DFT results

According to HSE06 on r2SCAN+rVV10 geometries, vacancy-compensated Ba-doped Hf0.5Zr0.5O2 in the antipolar Pbca structure, 6.25% Ba on cation sites, 3.12% V_O on O sites (in-plane cell vectors of the polar phase's (001) plane scaled by -2% biaxial strain, own orientation of lowest energy, one special quasi-random Hf15Zr15Ba2O62 cell) (remark: not checked against measurements) has an energy of the highest filled state with respect to the polar Pca2_1 film's, with the anions as the alignment reference of -0.19 eV and a CBO with respect to the polar Pca21 film, aligned at the anions of -0.11 eV.
At the HSE06 on r2SCAN+rVV10 geometries level, tetragonal (P42/nmc) Hf0.5Zr0.5O2 (clamped to the polar phase's (101) plane at -1% biaxial strain, in its own lowest orientation, one quasi-random Hf16Zr16O64 cell) (remark: not checked against measurements) shows an energy of the highest filled state with respect to the polar Pca2_1 film's, with the anions as the alignment reference of -0.14 eV and a CBO with respect to the polar Pca21 film, aligned at the anions of 0.09 eV.